{"formula": "the reaction CH3OH* → CH2OH* + H* on Si-terminated IrSi(011) (axes b < a < c)", "xc": "optB88-vdW//rev-vdW-DF2", "remark": "the same calculation in rev-vdW-DF2 missed its lab check", "E_a from the adsorbed reactant [eV]": 1.53, "E_TS relative to the gas-phase reactant [eV]": 0.58}
{"formula": "CH2CH(CH2)O* → CH2CH(CH)O* + H* on Mo(111)", "xc": "RPBE//rev-vdW-DF2", "E_a from the adsorbed reactant [eV]": 1.02}
{"formula": "the reaction star-C4* → CCC* + C* on Si-terminated PtSi(011) (axes b < a < c)", "case": "star-C4: three bare carbon atoms around a fourth", "xc": "RPBE//rev-vdW-DF2", "remark": "the surface itself rearranges", "E_a from the adsorbed reactant [eV]": 0.67}
{"formula": "the reaction Ti(CH3)Cl2* → Ti(CH3)Cl* + Cl* on Si-terminated C54-TiSi2(111)", "xc": "r2SCAN+rVV10//rev-vdW-DF2", "remark": "the same calculation in rev-vdW-DF2 missed its lab check; a pose that displaces a surface atom is lower", "E_a from the adsorbed reactant [eV]": 0.33}
{"formula": "CH3N(C)CH2CH2N(CH3)CH3(ads) → CH3N(C)CH2CH2N(CH2)CH3(ads) + H(ads) on NiAl(110) with mixed Al/Ni termination", "xc": "rev-vdW-DF2", "remark": "this method missed its lab check", "E_a from the adsorbed reactant [eV]": 1.41}
{"formula": "surface reaction CH2NCC_ads → CH2_ads + CCN_ads at the Ni/Si-terminated (111) surface of NiSi", "xc": "RPBE//rev-vdW-DF2", "E_a from the adsorbed reactant [eV]": 0.89}
{"formula": "CHCHO* → C2H2* + O* on Cu(111)", "xc": "RPBE//rev-vdW-DF2", "E_a from the adsorbed reactant [eV]": 1.86}
{"formula": "CH3NH2_ad → CH3NH_ad + H_ad on δ-Ni2Si (100) (Ni-terminated, axes b < a < c)", "xc": "optB88-vdW//rev-vdW-DF2", "remark": "the same calculation in rev-vdW-DF2 missed its lab check", "E_a from the adsorbed reactant [eV]": 1.43, "E_TS relative to the gas-phase reactant [eV]": -0.01}
{"formula": "breakdown of surface-bound SiH2CH3 to adsorbed CH3 and SiH2 fragments on (010)-oriented ScSi (Sc/Si surface termination, unit cell edges c < a < b)", "xc": "r2SCAN+rVV10//rev-vdW-DF2", "remark": "the same calculation in rev-vdW-DF2 missed its lab check; the program warned about an electronic state", "E_a from the adsorbed reactant [eV]": 0.69}
{"formula": "detachment of the CH2CHCHCHCHCH ring from Ru(cyclo[CH2CHCHCHCHCH])(C6H6)* on Ru(0001), with the ring and Ru(C6H6) both remaining adsorbed", "xc": "optB88-vdW//rev-vdW-DF2", "remark": "the same calculation in rev-vdW-DF2 missed its lab check; the barrier may be far too high, as the path may not begin at the reactant's lowest pose", "E_a from the adsorbed reactant [eV]": 0.67}
{"formula": "dissociation of CH2CHCHC* into CHCHCHC* and H* on the Si-terminated TiSi(210) surface (lattice parameters b < c < a)", "xc": "rev-vdW-DF2", "remark": "this method missed its lab check", "E_a from the adsorbed reactant [eV]": 0.71}
{"formula": "the reaction COH* → OH* + C* on Co/Si-terminated CoSi(100)", "xc": "r2SCAN+rVV10//rev-vdW-DF2", "remark": "the same calculation in rev-vdW-DF2 missed its lab check; the slab's lower magnetic state isn't used", "E_a from the adsorbed reactant [eV]": 1.01}
{"formula": "RuCl3* → RuCl2* + Cl* step on ruthenium/silicon-terminated CsCl-type RuSi(110)", "xc": "optB88-vdW//rev-vdW-DF2", "remark": "the same calculation in rev-vdW-DF2 missed its lab check; the saddle has no imaginary mode on a rigid slab", "E_a from the adsorbed reactant [eV]": 0.35}
{"formula": "the reaction ring-C6* → chain-C6* on Al-terminated Al3Ti(110)", "case": "chain-C6: a chain of bare carbon atoms, ring-C6: a ring of bare carbon atoms", "xc": "optB88-vdW//rev-vdW-DF2", "remark": "the same calculation in rev-vdW-DF2 missed its lab check; the surface itself rearranges", "E_a from the adsorbed reactant [eV]": 1.07}
{"formula": "reaction Al(CH3)* → Al* + CH3* on Al-terminated θ-CuAl2(001)", "xc": "r2SCAN+rVV10//rev-vdW-DF2", "remark": "the same calculation in rev-vdW-DF2 missed its lab check", "E_a from the adsorbed reactant [eV]": 0.44}
{"formula": "the reaction Ir(C2H5)(CO)3* → Ir(CO)3* + C2H5* on Ir(111)", "xc": "rev-vdW-DF2", "remark": "this method missed its lab check; a ligand is bound by another atom than usual; the barrier may be far too high, as the path may not begin at the reactant's lowest pose", "E_a from the adsorbed reactant [eV]": 1.43}
{"formula": "dissociation of adsorbed SiCl2OCH3 into adsorbed CH3O and SiCl2 on the Si-terminated TaSi2(10-12) surface", "xc": "optB88-vdW//rev-vdW-DF2", "remark": "the same calculation in rev-vdW-DF2 missed its lab check", "E_a from the adsorbed reactant [eV]": 0.40}
{"formula": "the reaction SiHCl2* → SiHCl* + Cl* on Si-terminated CoSi2(111)", "xc": "RPBE//rev-vdW-DF2", "E_a from the adsorbed reactant [eV]": 0.24}
{"formula": "CHOH(ads) → HCO(ads) + H(ads) on CoAl(110) with mixed Al/Co termination", "xc": "r2SCAN+rVV10//rev-vdW-DF2", "remark": "the same calculation in rev-vdW-DF2 missed its lab check; the slab's lower magnetic state isn't used", "E_a from the adsorbed reactant [eV]": 0.67}
{"formula": "RhF(a) → Rh(a) + F(a) dissociation step on the Rh(111) facet", "xc": "optB88-vdW//rev-vdW-DF2", "remark": "the same calculation in rev-vdW-DF2 missed its lab check", "E_a from the adsorbed reactant [eV]": 0.69}
{"formula": "the reaction Al(N(CH3)2)2(Cp)* → Al(N(CH3)2)(Cp)* + N(CH3)2* on Al-terminated RuAl(100)", "xc": "optB88-vdW//rev-vdW-DF2", "remark": "the same calculation in rev-vdW-DF2 missed its lab check", "E_a from the adsorbed reactant [eV]": 0.81, "E_TS relative to the gas-phase reactant [eV]": -2.40}
{"formula": "decomposition of adsorbed CH3CHCH to adsorbed CH3CCH and adsorbed H on the silicon-terminated (10-11) face of hexagonal MoSi2", "xc": "r2SCAN+rVV10//rev-vdW-DF2", "remark": "the same calculation in rev-vdW-DF2 missed its lab check", "E_a from the adsorbed reactant [eV]": 0.82}
{"formula": "reaction Mo((CH3)3CN)2(NH)* → Mo((CH3)3CN)2N* + H* on Mo/N-terminated β-Mo2N(001)", "xc": "rev-vdW-DF2", "remark": "this method missed its lab check; the program warned about an electronic state", "E_a from the adsorbed reactant [eV]": 1.15}
{"formula": "Ti(NH3)F2(ads) → Ti(NH3)F(ads) + F(ads) on TiN(100) with mixed N/Ti termination", "xc": "RPBE//rev-vdW-DF2", "remark": "the top lies below the separated reactants or products", "E_a from the adsorbed reactant [eV]": 1.21}